DFT results

PtNiAl3 (P3m1, no. 156) was studied in GGA-PBEsol, where its average volume per atom equals 14.7 Å3/atom. Zn2BVO6 (R3, no. 146) was studied in GGA-PBEsol, where its electron effective mass equals 1.57 m_0. Within GGA-PBEsol, IrNiCu2 (Pmm2, no. 25) is found to have an electronic DOS in a window of about ±0.2 eV centered on the Fermi energy of 1.214 states/eV per atom and a mean Fermi velocity ⟨vF⟩ of 2.403 10⁵ m/s. Within MACE-MPA-0 (machine-learned potential), Mo2IrCo (P3m1, no. 156) (remark: without LO-TO splitting) is found to have a highest Γ-point phonon frequency of 192 cm-1.